DFT results

r2SCAN+U gives ZnNi2O4 in I41/a, tetragonal a MFP above which phonons contribute half of κL at 300 K from the Boltzmann transport equation with r²SCAN+U of 111.5 nm and a four-phonon contribution to the total scattering rate of heat-carrying phonons at 300 K (BTE, r2SCAN+U) of 2.6 %.
r2SCAN+U predicts that MgNiO2 in P42/mmc, tetragonal has a MFP above which phonons contribute half of κL at 300 K from the Boltzmann transport equation with r²SCAN+U of 384.0 nm and a four-phonon contribution to the total scattering rate of heat-carrying phonons at 300 K (BTE, r2SCAN+U) of 4.3 %.
r2SCAN+U predicts that double perovskite Ca2FeWO6 in P21/c, monoclinic has a MFP above which phonons contribute half of κL at 300 K from the Boltzmann transport equation with r²SCAN+U of 20.8 nm and a four-phonon contribution to the total scattering rate of heat-carrying phonons at 300 K (BTE, r2SCAN+U) of 5.6 %.
r2SCAN+U predicts that NdCr19O48 in R3, rhombohedral has a MFP above which phonons contribute half of κL at 300 K from the Boltzmann transport equation with r²SCAN+U of 1.0 nm and a four-phonon contribution to the total scattering rate of heat-carrying phonons at 300 K (BTE, r2SCAN+U) of 31.0 %.
r2SCAN+U predicts that MnFe3(PO4)4 in Pc, monoclinic has a MFP above which phonons contribute half of κL at 300 K from the Boltzmann transport equation with r²SCAN+U of 36.7 nm and a four-phonon contribution to the total scattering rate of heat-carrying phonons at 300 K (BTE, r2SCAN+U) of 6.0 %.
r2SCAN+U gives Zn2Ni11O13 in Immm, orthorhombic a MFP above which phonons contribute half of κL at 300 K from the Boltzmann transport equation with r²SCAN+U of 179.1 nm and a four-phonon contribution to the total scattering rate of heat-carrying phonons at 300 K (BTE, r2SCAN+U) of 6.3 %.
r2SCAN+U gives GeVO4 in I41md a MFP above which phonons contribute half of κL at 300 K from the Boltzmann transport equation with r²SCAN+U of 48.5 nm, a four-phonon contribution to the total scattering rate of heat-carrying phonons at 300 K (BTE, r2SCAN+U) of 3.9 % and an enhancement of lattice thermal conductivity by isotopic purification at 300 K (r2SCAN+U) of 1.3 %.
r2SCAN+U predicts that Cu2Ta4O11 in P2/c has a MFP above which phonons contribute half of κL at 300 K from the Boltzmann transport equation with r²SCAN+U of 3.9 nm, an average lattice thermal conductivity of the isotopically pure crystal at 300 K (BTE, r2SCAN+U) of 1.57 W/(m·K) and a four-phonon contribution to the total scattering rate of heat-carrying phonons at 300 K (BTE, r2SCAN+U) of 21.2 %.
r2SCAN+U predicts that Ca2CuNi2V3O12 in Iba2, orthorhombic has a MFP above which phonons contribute half of κL at 300 K from the Boltzmann transport equation with r²SCAN+U of 21.7 nm and a four-phonon contribution to the total scattering rate of heat-carrying phonons at 300 K (BTE, r2SCAN+U) of 10.0 %.
r2SCAN+U gives Ac2Cu2O5 in Pbam a MFP above which phonons contribute half of κL at 300 K from the Boltzmann transport equation with r²SCAN+U of 7.9 nm and a four-phonon contribution to the total scattering rate of heat-carrying phonons at 300 K (BTE, r2SCAN+U) of 12.7 %.
r2SCAN+U predicts that FeNbO4 in C2/m, monoclinic has a MFP above which phonons contribute half of κL at 300 K from the Boltzmann transport equation with r²SCAN+U of 48.8 nm and a four-phonon contribution to the total scattering rate of heat-carrying phonons at 300 K (BTE, r2SCAN+U) of 6.5 %.
r2SCAN+U gives CaCuPt2O6 in C2/m, monoclinic a MFP above which phonons contribute half of κL at 300 K from the Boltzmann transport equation with r²SCAN+U of 65.9 nm and a four-phonon contribution to the total scattering rate of heat-carrying phonons at 300 K (BTE, r2SCAN+U) of 6.0 %.